Computed values

PBEsol gives silicon at the aluminum position in alpha-Al2O3 (R-3c, rhombohedral) (charge state -1) a d(Si–O) to the closest O atom of 1.98 Å, a distance between Si and its 2nd closest neighboring O atom of 1.99 Å, a Si–O distance (3rd nearest O atom) of 2.06 Å, a d(Si–O) for the 4th nearest O atom of 2.25 Å and a silicon–oxygen separation for the 5th to 6th closest neighbouring oxygen atoms of 2.31 Å.

HSE06 gives silicon at the germanium position in rutile GeO2 (P4_2/mnm, tetragonal) (charge state q = 0) a Si–O distance to the 4 nearest O neighbors of 1.80 Å, a k_stretch(Si–O) for the 4 nearest O atoms of 5.1 eV/Å², a silicon–oxygen separation for the 5th to 6th closest neighbouring oxygen atoms of 1.85 Å and a radial spring constant between silicon and the 5th to 6th closest oxygen atoms of 1.0 eV/Å².